PET-OMAD-S (machine-learned potential) run on B1 yttrium monophosphide finished: bulk modulus = 93 GPa